Computed values

| Compound | Space group | System | Theory | Remark | Result |
|---|---|---|---|---|---|
| Al2AsSb | R3m | - | PBEsol | - | directional harmonic mean hole mass ⟨1/mh*⟩⁻¹ 0.168 m_0 |
| SrCaHf2O6 | P4/mmm | using the SrCaTi2O6 cell parameters | PBE+U | doubtful | directional harmonic mean hole mass ⟨1/mh*⟩⁻¹ 1.152 m_0 |
| LiLaV2O7 | I-4m2 | uniaxially strained by +3% along [110], zero transverse strain | r2SCAN | doubtful | directional harmonic mean hole mass ⟨1/mh*⟩⁻¹ 1.487 m_0 |
| ScLaSi2O7 | C2 | - | PBEsol | doubtful | directional harmonic mean hole mass ⟨1/mh*⟩⁻¹ 1.984 m_0 |
| monoclinic HfO2 | P21/c | under 6 GPa | GLLB-SC | doubtful | directional harmonic mean hole mass ⟨1/mh*⟩⁻¹ 1.686 m_0 |
| CsNaF2 | R-3m | - | mBJ | doubtful | directional harmonic mean hole mass ⟨1/mh*⟩⁻¹ 3.362 m_0 |
| Sc2InGaO6 | R3 | uniaxially strained by -3% along [0001], zero transverse strain | revPBE | - | directional harmonic mean hole mass ⟨1/mh*⟩⁻¹ 1.477 m_0 |
| HfSeS | P3m1 | - | r2SCAN | - | directional harmonic mean hole mass ⟨1/mh*⟩⁻¹ 0.331 m_0 |
| Zn4SiGe3N8 | P1 | - | r2SCAN+D3(BJ) | - | directional harmonic mean hole mass ⟨1/mh*⟩⁻¹ 1.243 m_0 |
| double perovskite Cs2NaBiI6 | - | - | r2SCAN | doubtful | directional harmonic mean hole mass ⟨1/mh*⟩⁻¹ 1.011 m_0 |
| beta-Ge3N4 | P63/m | uniaxial strain ∥ [0001]: -1.5% | PBE | doubtful | directional harmonic mean hole mass ⟨1/mh*⟩⁻¹ 3.314 m_0 |
| CdMgSn2O6 | R3 | (11-20) plane strained biaxially by +1.2% | PBE | - | directional harmonic mean hole mass ⟨1/mh*⟩⁻¹ 2.378 m_0; ΔE vs. the undeformed cell 2.379 meV atom⁻¹; mean in-plane stress σ∥ (positive = tensile) 2.480 GPa |